{"compound": "NiAl(110)/w-AlN(0001)/NiAl(110) heterostructure under short-circuit boundary conditions", "system": "8 cation planes thick, CsCl-type NiAl strained to fit the film, abrupt single-domain model, polarized from bottom to top, with one N moved from the film's outermost layer into the electrode at the bottom interface, one per 42 Å², neutral cell", "method": "PBEsol on r2SCAN+rVV10 geometries", "remark": "not checked against measurements; the electrode is strained by up to 6.0%; an electrode reconstructed", "energy to transfer that N atom into the electrode [eV]": 3.50}
{"compound": "short-circuited RhAl(001)/Al₀.₆₇Sc₀.₃₃N(0001)/RhAl(001) capacitor with a wurtzite film and Rh-terminated electrodes", "system": "8 cation planes thick, ordered alloy with zigzag chains of the rarer cation, CsCl-type RhAl strained to fit the film, abrupt single-domain model, polarized from bottom to top, with one N moved from the film's outermost layer into the electrode at the top interface, one per 83 Å², neutral cell", "method": "PBEsol with a finer k-mesh on r2SCAN+rVV10 geometries", "remark": "not checked against measurements; the electrode is strained by up to 5.3%", "energy to transfer that N atom into the electrode [eV]": 4.12}